1. the reaction Ru(C2H5)Cp(CO)2* → Ru(cyclo[CCHCHCHCH])(C2H5)(CO)2* + H* on Ru(10-15) precovered with 11.8 H per nm², 1.69 nm² cell: harmonic transition-state theory on rev-vdW-DF2 (remark: this method missed its lab check on clean surfaces' barriers; only an estimate, as no saddle converged; may be too fast, as any rise to the separated fragments isn't counted) base-10 logarithm of the forward reaction rate constant in s⁻¹ at 200 °C 7.2, base-10 logarithm of the forward reaction rate constant in s⁻¹ at 300 °C 8.1, base-10 logarithm of the forward reaction rate constant in s⁻¹ at 400 °C 8.7, log10 of the reactive sticking coefficient at 300 °C, neglecting site blocking by the layer 0.0
2. Al(CH$_{3}$)$_{3}$I* dissociating to Al(CH$_{3}$)$_{3}$* + I* on Al/Cu-terminated θ-CuAl$_{2}$(101): harmonic transition-state theory on optB88-vdW//rev-vdW-DF2 (remark: the same calculation in rev-vdW-DF2 missed its lab check on barriers; only an estimate, as no saddle converged) base-10 logarithm of the forward reaction rate constant in s⁻¹ at 200 °C 12.0, base-10 logarithm of the forward reaction rate constant in s⁻¹ at 300 °C 12.1, base-10 logarithm of the forward reaction rate constant in s⁻¹ at 400 °C 12.2, log10 of the backward rate constant in site⁻¹ s⁻¹ at 300 °C and unit coverages 9.7
3. the reaction SiH3CH3* → SiH2CH3* + H* on Si-terminated NiSi2(111) precovered with 15.6 Si per nm², 1.15 nm² cell: harmonic transition-state theory on r2SCAN+rVV10//rev-vdW-DF2 (remark: the same calculation in rev-vdW-DF2 missed its lab check on clean surfaces' barriers) base-10 logarithm of the forward reaction rate constant in s⁻¹ at 200 °C 3.2, base-10 logarithm of the forward reaction rate constant in s⁻¹ at 300 °C 4.7, base-10 logarithm of the forward reaction rate constant in s⁻¹ at 400 °C 5.7, log10 of the reactive sticking coefficient at 300 °C -8.0
4. the reaction AlH3(N(CH3)3)* → AlH3* + N(CH3)3* on Ir(111) precovered with 6.8 Cl per nm², 1.03 nm² cell: harmonic transition-state theory on rev-vdW-DF2 (remark: this method missed its lab check on clean surfaces' barriers; an adsorbed state may be short-lived; it may split as it lands; only an estimate, as no saddle converged; may be too fast, as any rise to the separated fragments isn't counted) base-10 logarithm of the forward reaction rate constant in s⁻¹ at 200 °C -5.8, base-10 logarithm of the forward reaction rate constant in s⁻¹ at 300 °C -2.2, base-10 logarithm of the forward reaction rate constant in s⁻¹ at 400 °C 0.3
5. reaction Al(C$_{2}$H$_{5}$)$_{3}$I* + ZrI$_{3}$* → Al(C$_{2}$H$_{5}$)$_{2}$I* + Zr(C$_{2}$H$_{5}$)I$_{3}$* on Al-terminated D023-ZrAl$_{3}$(110): harmonic transition-state theory on r2SCAN+rVV10//rev-vdW-DF2 (remark: the same calculation in rev-vdW-DF2 missed its lab check on barriers; a reactant or product has no intact minimum) log10 of the forward rate constant in s⁻¹ at 200 °C, per site at unit coverages 5.6, log10 of the forward rate constant in s⁻¹ at 300 °C, per site at unit coverages 6.6, log10 of the forward rate constant in s⁻¹ at 400 °C, per site at unit coverages 7.3
6. Si$_{3}$H$_{8}$* dissociating into SiH$_{3}$SiHSiH$_{3}$* and H* on Ni/Si-terminated NiSi (111) precovered with 1.9 1-dimethylamino-2-propoxide per square nanometre, 1.54 nm² cell, dmap: 1-dimethylamino-2-propoxide: harmonic transition-state theory on r2SCAN+rVV10//rev-vdW-DF2 (remark: the same calculation in rev-vdW-DF2 missed its lab check on clean surfaces' barriers; an adsorbed state may be short-lived; it may split as it lands; the layer has a lower arrangement that the search missed) base-10 logarithm of the forward reaction rate constant in s⁻¹ at 200 °C 11.1, base-10 logarithm of the forward reaction rate constant in s⁻¹ at 300 °C 11.2, base-10 logarithm of the forward reaction rate constant in s⁻¹ at 400 °C 11.2
7. the reaction Rh(C2H4)2(acac)* → Rh(CH3C(O)CHC(CH2)O)(C2H4)2* + H* on Rh(111) precovered with 15.9 Zn per nm², 1.57 nm² cell, acac: acetylacetonate: harmonic transition-state theory on r2SCAN+rVV10//rev-vdW-DF2 (remark: the same calculation in rev-vdW-DF2 missed its lab check on clean surfaces' barriers; the slab's lower magnetic state isn't used; may be too fast, as any rise to the separated fragments isn't counted) base-10 logarithm of the forward reaction rate constant in s⁻¹ at 200 °C -0.1, base-10 logarithm of the forward reaction rate constant in s⁻¹ at 300 °C 2.0, base-10 logarithm of the forward reaction rate constant in s⁻¹ at 400 °C 3.5, log10 of the reactive sticking coefficient at 300 °C -7.6
8. dissociation of adsorbed N$_{2}$H$_{4}$ into adsorbed NH$_{2}$NH and H on Mo(321) with 2.4 preadsorbed Cp ligands per nm², surface cell area 1.67 nm²: harmonic transition-state theory on RPBE//rev-vdW-DF2 (remark: the layer has a lower arrangement that the search missed) base-10 logarithm of the forward reaction rate constant in s⁻¹ at 200 °C 9.5, base-10 logarithm of the forward reaction rate constant in s⁻¹ at 300 °C 10.1, base-10 logarithm of the forward reaction rate constant in s⁻¹ at 400 °C 10.5, log10 of the backward rate constant in site⁻¹ s⁻¹ at 300 °C and unit coverages 2.6
9. the reaction SiN(C(CH3)(NCH(CH3)2))(CH(CH3)2)* → iPr-amd* + Si* on Co/Si-terminated CoSi2(110), iPr-amd: N,N'-diisopropylacetamidinate: harmonic transition-state theory on r2SCAN+rVV10//rev-vdW-DF2 (remark: the same calculation in rev-vdW-DF2 missed its lab check on barriers) base-10 logarithm of the forward reaction rate constant in s⁻¹ at 200 °C 1.5, base-10 logarithm of the forward reaction rate constant in s⁻¹ at 300 °C 3.5, base-10 logarithm of the forward reaction rate constant in s⁻¹ at 400 °C 4.9, log10 of the backward rate constant in site⁻¹ s⁻¹ at 300 °C and unit coverages 6.2
10. the reaction Al(C2H5)2(EtCp)* → Al(C2H5)2* + (EtCp)* on Al-terminated NiAl(100): harmonic transition-state theory on optB88-vdW//rev-vdW-DF2 (remark: the same calculation in rev-vdW-DF2 missed its lab check on barriers; an adsorbate's ring lies on the surface, and has nearly left its metal) base-10 logarithm of the forward reaction rate constant in s⁻¹ at 200 °C 6.3, base-10 logarithm of the forward reaction rate constant in s⁻¹ at 300 °C 7.6, base-10 logarithm of the forward reaction rate constant in s⁻¹ at 400 °C 8.5
11. reaction CO* → C* + O* on Si/Ti-terminated C54-TiSi2(131) (axes a < b < c): harmonic transition-state theory on RPBE//rev-vdW-DF2 base-10 logarithm of the forward reaction rate constant in s⁻¹ at 200 °C 1.1, base-10 logarithm of the forward reaction rate constant in s⁻¹ at 300 °C 3.1, base-10 logarithm of the forward reaction rate constant in s⁻¹ at 400 °C 4.6, log10 of the reactive sticking coefficient at 300 °C -3.1
12. reaction Sc(Me-amd)3* → Sc(CH3NC(CH3)NCH2)(Me-amd)2* + H* on Al/Sc-terminated Al3Sc(111) precovered with 10.3 Sc per nm², 2.03 nm² cell, Me-amd: N,N'-dimethylacetamidinate: harmonic transition-state theory on optB88-vdW//rev-vdW-DF2 (remark: the same calculation in rev-vdW-DF2 missed its lab check on clean surfaces' barriers; the surface itself rearranges; the barrier may be too high, as the path starts above the reactants' lowest state; may be too fast, as any rise to the separated fragments isn't counted) base-10 logarithm of the forward reaction rate constant in s⁻¹ at 200 °C 6.7, base-10 logarithm of the forward reaction rate constant in s⁻¹ at 300 °C 7.8, base-10 logarithm of the forward reaction rate constant in s⁻¹ at 400 °C 8.5
13. reaction Ti(CH3)(NH2)Cp2* + H* → Ti(NH2)Cp2* + CH4* on N/Ti-terminated TiN(100): harmonic transition-state theory on rev-vdW-DF2 (remark: this method missed its lab check on barriers) log10 of the forward rate constant in s⁻¹ at 200 °C, per site at unit coverages 3.5, log10 of the forward rate constant in s⁻¹ at 300 °C, per site at unit coverages 5.2, log10 of the forward rate constant in s⁻¹ at 400 °C, per site at unit coverages 6.3, log10 of the backward rate constant in site⁻¹ s⁻¹ at 300 °C and unit coverages -10.1
14. HfH(NH$_{2}$)Cl$_{2}$* dissociation to Hf(NH$_{2}$)Cl$_{2}$* + H* on the HfN(100) surface exposing both Hf and N: harmonic transition-state theory on r2SCAN+rVV10//rev-vdW-DF2 (remark: the same calculation in rev-vdW-DF2 missed its lab check on barriers) base-10 logarithm of the forward reaction rate constant in s⁻¹ at 200 °C -2.5, base-10 logarithm of the forward reaction rate constant in s⁻¹ at 300 °C 0.4, base-10 logarithm of the forward reaction rate constant in s⁻¹ at 400 °C 2.3, log10 of the backward rate constant in site⁻¹ s⁻¹ at 300 °C and unit coverages 8.3
15. reaction Mo(N(CH3)2)4* + H* → Mo(N(CH3)2)3* + HN(CH3)2* on Si-terminated tetragonal MoSi2(112) precovered with 4.8 H per nm², surface cell area 1.65 nm²: harmonic transition-state theory on rev-vdW-DF2 (remark: this method missed its lab check on clean surfaces' barriers; the barrier may be too low, as DFT didn't follow the whole path; DFT didn't follow the whole path; may be too fast, as any rise to the separated fragments isn't counted) log10 of the forward rate constant in s⁻¹ at 200 °C, per site at unit coverages -2.8, log10 of the forward rate constant in s⁻¹ at 300 °C, per site at unit coverages 0.0, log10 of the forward rate constant in s⁻¹ at 400 °C, per site at unit coverages 2.0
16. reaction cyclo[CCHCHCHCHCH]* → cyclo[CCCHCHCHCH]* + H* on Ru/Si-terminated CsCl-type RuSi(110) precovered with 12.3 Si per nm², surface cell area 0.97 nm²: harmonic transition-state theory on optB88-vdW//rev-vdW-DF2 (remark: the same calculation in rev-vdW-DF2 missed its lab check on clean surfaces' barriers; the surface itself rearranges; the barrier may be too high, as the path starts above the reactants' lowest state) base-10 logarithm of the forward reaction rate constant in s⁻¹ at 200 °C 2.9, base-10 logarithm of the forward reaction rate constant in s⁻¹ at 300 °C 4.6, base-10 logarithm of the forward reaction rate constant in s⁻¹ at 400 °C 5.8
17. splitting of surface-bound AlH(N(CH$_{3}$)$_{2}$) into surface-bound AlH and N(CH$_{3}$)$_{2}$ fragments on the Al-terminated (10-11) face of Ni$_{2}$Al$_{3}$: harmonic transition-state theory on rev-vdW-DF2 (remark: this method missed its lab check on barriers) base-10 logarithm of the forward reaction rate constant in s⁻¹ at 200 °C 6.3, base-10 logarithm of the forward reaction rate constant in s⁻¹ at 300 °C 7.5, base-10 logarithm of the forward reaction rate constant in s⁻¹ at 400 °C 8.4, log10 of the backward rate constant in site⁻¹ s⁻¹ at 300 °C and unit coverages 5.5
18. reaction Ti(N(CH3)2)3(Cp)* → Ti(N(CH3)2)2(Cp)* + N(CH3)2* on Si-terminated TiSi(210) (axes b < c < a): harmonic transition-state theory on r2SCAN+rVV10//rev-vdW-DF2 (remark: the same calculation in rev-vdW-DF2 missed its lab check on barriers) base-10 logarithm of the forward reaction rate constant in s⁻¹ at 200 °C 4.5, base-10 logarithm of the forward reaction rate constant in s⁻¹ at 300 °C 5.8, base-10 logarithm of the forward reaction rate constant in s⁻¹ at 400 °C 6.7, log10 of the backward rate constant in site⁻¹ s⁻¹ at 300 °C and unit coverages -4.4, log10 of the reactive sticking coefficient at 300 °C -3.0
19. Al(CH$_{3}$)$_{3}$* → Al(CH$_{3}$)$_{2}$* + CH$_{3}$* on PF$_{3}$-precovered (3.0 nm⁻²) Al/Rh-terminated RhAl(110), surface cell area 1.01 nm²: harmonic transition-state theory on optB88-vdW//rev-vdW-DF2 (remark: the same calculation in rev-vdW-DF2 missed its lab check on clean surfaces' barriers; a bond is so stretched that an adsorbate may be little more than its pieces; an adsorbed state may be short-lived) base-10 logarithm of the forward reaction rate constant in s⁻¹ at 200 °C 12.2, base-10 logarithm of the forward reaction rate constant in s⁻¹ at 300 °C 12.3, base-10 logarithm of the forward reaction rate constant in s⁻¹ at 400 °C 12.4
20. elementary step MoBr$_{3}$* → MoBr$_{2}$* + Br* on the Si-terminated (110) surface of Mo$_{3}$Si at a preadsorbed Si coverage of 17.7 nm⁻², surface cell area 1.35 nm²: harmonic transition-state theory on RPBE//rev-vdW-DF2 (remark: the surface itself rearranges; an adsorbed state may be short-lived; the search may have missed a lower arrangement of the layer) base-10 logarithm of the forward reaction rate constant in s⁻¹ at 200 °C 12.1, base-10 logarithm of the forward reaction rate constant in s⁻¹ at 300 °C 12.1, base-10 logarithm of the forward reaction rate constant in s⁻¹ at 400 °C 12.1